Simulation summary

At the r²SCAN level, rhombohedral AlAs₃Ga₄N₂ (R3m, rhombohedral) shows a volume per atom of 17.7 A^3/atom.
According to GGA-PBEsol, hexagonal GeC (germanium carbide) (P6̄m2, hexagonal) ((0001) plane strained biaxially by -3%) has a strain energy Es of 35.40 meV atom⁻¹ and a mean in-plane stress σ∥ (positive = tensile) of -16.37 GPa.
According to PBEsol+SOC, tetragonal NaRbSe (P4/nmm, tetragonal) has an effective mass of electrons of 0.24 m0.
At the r²SCAN level, rhombohedral ordered GaP₀.₆Sb₀.₄ (R3m, rhombohedral) shows a lowest optical phonon frequency at Γ (imaginary shown as negative) of 39.87 cm⁻¹.
At the r²SCAN level, tetragonal Ag₂AlBS₄ (I4̄, tetragonal) ((001) plane strained biaxially by +0.75%) shows an out-of-plane strain normal to (001) of -1.116 %.
According to HSE, Rh2CuAl (P4/mmm) (remark: doubtful: it includes the strain energy of another functional's geometry) has a formation energy of -0.66 eV atom⁻¹.
According to GW (G0W0 from HSE06), rhombohedral Al₂MgO₆Ti (R3, rhombohedral) (uniaxially strained by -1.2% along [0001]) has a calculated Eg of 6.48 eV.
At the GGA-PBEsol level, WMo2Mn (F-43m) (remark: without LO-TO splitting) shows a highest phonon wavenumber at q = 0 (without LO–TO splitting) of 248 cm⁻¹.
According to PET-OMAD-S (machine-learned potential), tetragonal AuInY₂ (P4/mmm, tetragonal) has a lowest optical phonon frequency at Γ (imaginary shown as negative) of 68.52 cm⁻¹.
At the rMS-RPBEl level, rhombohedral Al₄CuSi (R3̄m, rhombohedral) shows a calculated Eg of 0.00 eV.
At the r²SCAN level, cubic ordered Ga₀.₇₅Al₀.₂₅N (P4̄3m, cubic) ((001) plane strained biaxially by +0.8%) shows a lowest optical phonon frequency at Γ (imaginary shown as negative) of 181.8 cm⁻¹, a lattice thermal conductivity (κxx + κyy + κzz)/3 at room temperature of 123.8 W/(m K), a 300 K lattice thermal conductivity (LTC) transverse to the c axis of 124.8 W/(m K), a κL along the c axis at room temperature of 121.7 W/(m K) and an orientation-averaged phonon thermal conductivity at room temperature for isotopically pure material of 136.7 W/(m K).
According to PET-OMAD-S (machine-learned potential), trigonal AlB₂P₃ (P3m1, trigonal) (at a pressure of 4 GPa) (remark: without LO-TO splitting) has a highest phonon wavenumber at q = 0 (without LO–TO splitting) of 762 cm⁻¹.
According to TASK, tetragonal CuInS₄Sn (I4̄, tetragonal) has a hole eff. mass (directional harmonic avg.) of 0.698 m0.
As measured, CuInTe2 (chalcopyrite, I-42d) has a Young's modulus of 64 GPa (ultrasound). At the GGA-PBEsol level, CuInTe2 (R3m) shows a density of states within about 0.2 eV of the Fermi energy of 0.134 states/eV per atom, a polycrystalline shear modulus in the Voigt-Reuss-Hill approximation of 17.60 GPa, an aggregate Young's modulus Y (VRH) of 47.18 GPa, an elastic constant C11 of 76.77 GPa, an elastic constant C12 of 40.42 GPa and an elastic constant C13 of 29.74 GPa.
According to r²SCAN, trigonal MoP₂V (P3̄m1, trigonal) has a resistivity ρ at 300 K of 22.0 μΩ-cm.
According to PBE0, trigonal Al₂Bi₃Ga₂P (P3m1, trigonal) (remark: doubtful: the k-mesh, or the interpolation on it, may be too coarse) has a calculated direct gap Eg,dir of 0.532 eV.
According to HSE, tetragonal AgCu₅Pt₂ (I4/mmm, tetragonal) has a volume per atom of 13.5 A^3/atom.
According to LDA, monoclinic MgPtSc (P2₁/m, monoclinic) has a density of states within about 0.4 eV of the Fermi energy of 0.601 states/eV per atom.
According to r²SCAN, cubic NbTa₂W (F4̄3m, cubic) (using the Ta₂WMo cell parameters) has a density of states within about 0.2 eV of the Fermi energy of 0.964 states/eV per atom and a mean Fermi velocity ⟨vF⟩ of 6.615 10⁵ m/s.
According to PET-OMat-S+D3(BJ) (machine-learned potential), CaO (calcium oxide) ((110) plane strained biaxially by +2%) has a strain energy Es of 7.950 meV atom⁻¹ and a mean in-plane stress σ∥ (positive = tensile) of 4.560 GPa.
According to revM06, monoclinic ordered Sn₀.₂₅Si₀.₁₂₅Ge₀.₆₂₅ (Cm, monoclinic) ((001) biaxial strain, ε∥ = +3%, ε⊥ = 0) has a calculated Eg of 1.04 eV.
At the B1WC level, tetragonal Al₅As₆Ga (P4̄m2, tetragonal) (using the GaAl₅P₆ cell parameters) shows a calculated direct gap Eg,dir of 1.962 eV.
At the r2SCAN+D3(BJ) level, Zr2TiS2Se4 (P3m1) shows a lowest optical phonon frequency at Γ (imaginary shown as negative) of 22.32 cm⁻¹.
According to PET-OMat-S (machine-learned potential), rhombohedral GeNi₃Zn₃ (R3̄m, rhombohedral) has a formation energy of -0.20 eV atom⁻¹.
According to HISS, monoclinic Al₅Co₂ (C2/m, monoclinic) has a calculated Eg of 0.00 eV.
At the r²SCAN level, monoclinic Mg₃S₂Se₄Zn₃ (Cm, monoclinic) (using the Cd₃Zn₃S₂Se₄ cell parameters) shows a static dielectric constant ε0 of 8.4.
At the r²SCAN level, rhombohedral AlGa₂O₆Sc (R3̄, rhombohedral) (remark: without LO-TO splitting) shows a highest phonon wavenumber at q = 0 (without LO–TO splitting) of 704 cm⁻¹.
At the r²SCAN level, In5AlP4Sb2 (P3m1) (+1.5% uniaxial strain along [1-100], other dimensions held) shows a strain energy Es of 1.686 meV atom⁻¹ and a uniaxial stress (tension positive) of 1.387 GPa.
According to r2SCAN+rVV10, LuH2S2Cl (P21/m) has a volume per atom of 17.4 A^3/atom.
According to r²SCAN, hexagonal Fe₂Ga₃Ti₃ (P6̄2m, hexagonal) has a formation energy of -0.31 eV atom⁻¹.
At the GGA-PBEsol level, tetragonal As₂Cr₃O₂Sr₂ (I4̄m2, tetragonal) shows a magnetization M of 0.36 Bohr magnetons per atom.
In experiments on AlAsO4 (trigonal, P3121), the refractive index is 1.596 (at 589.6 nm). At the GGA-PBEsol level, tetragonal AlAsO₄ (aluminum arsenate) (I4₁/amd, tetragonal) shows a lowest optical phonon frequency at Γ (imaginary shown as negative) of -139.3 cm⁻¹, an orientationally averaged electronic relative permittivity εr,∞ of 3.852, a static refractive index n(0) averaged over directions of 1.963 and a refractive index difference ne − no of 0.219.